cubic ordered In1.5Al0.5O3 (Ia-3) | r²SCAN | density ρ 6.51 g/cm³ | signed distance to the hull of all other phases (positive above) 70 meV per atom | crystal binding energy relative to isolated atoms 4.91 eV per atom
tetragonal MgNiO2 (P4/mmm) | HSE | theoretical band-gap energy 4.79 eV
tetragonal Y2NiRhBi2 (P-4m2), (001) surface plane, ISPIN = 1 | r²SCAN | surface energy per unit area 1.06 J/m2
RbTa2O5F (I-4m2) | r²SCAN | density ρ 6.27 g/cm³ | signed distance to the hull of all other phases (positive above) -1 meV per atom | crystal binding energy relative to isolated atoms 6.63 eV per atom